Within r²SCAN+rVV10, a loss peak (mostly the free O-H stretch of hydrogen-bonded OH2 bonded to Y) in the infrared difference spectrum (after less before, reacting groups only, field normal to the surface, 20 cm-1 line width) of the step Y-O-H* + HfCl4 → Y-O-HfCl3* + HCl (earlier: YCp3 binds at O-H and loses Cp as CpH, then H2O replaces the grafted group's Cp with OH, releasing CpH (twice)) on low-cristobalite SiO$_{2}$(101) (single-silanol coverage: 4.9 nm⁻²) (computational cell 1.6 nm² in area) (remark: not checked against measurements; one OH had gained or lost an atom beforehand, which the equation doesn't show; noisy force constants; the product may have lower forms) is found to have an infrared intensity lost (per cell, as that of one line of the same height) of 55 km/mol.
Within r²SCAN+rVV10, a loss peak (mostly the bend of NH bonded to two Si) in the infrared difference spectrum (after less before, reacting groups only, field normal to the surface, 20 cm-1 line width) of the step O-H* + Hf(NMe2)4 → O-Hf(NMe2)3* + HNMe2 on β-Si$_{3}$N$_{4}$(0001) functionalized with OH at 6.0/nm² and NH at 6.0/nm² (computational cell 1.5 nm² in area) (remark: not checked against measurements; the product may have lower forms) is found to have an infrared intensity lost (per cell, as that of one line of the same height) of 11 km/mol.